DFT results

* Cu(H2PO2)2 (copper(II) phosphinate) in #14: r2SCAN+rVV10 geometric thickness of one layer (without vdW radii) 6.07 angstrom, layer strain upon isolation from the bulk 0.0 %, interlayer d-spacing of the bulk 6.98 angstrom, shortest interatomic distance between layers 2.51 angstrom